Computed values

## monoclinic HfO2, substitutional Nb impurity at the Hf site (Nb_Hf), charge 0, spin 1/2, about C1 symmetry, nucleus: Nb with 7 O at 2.00 to 2.26 Å, part of the defect and with the most spin
hybrid DFT (HSE06) results
remark: transition-metal guests' couplings missed their lab check; much of the isotropic part may be the PAW potential's error; the PAW potential put a test molecule's isotropic part far off; the orbital term is left out, and may be large
principal component of A(⁹³Nb) with the smallest absolute value: -28.2 MHz
⁹³Nb principal hyperfine coupling constant of intermediate magnitude: -332 MHz
principal component of A(⁹³Nb) with the largest absolute value: -395 MHz
core-polarization contribution to the ⁹³Nb isotropic hyperfine coupling constant: -49.8 MHz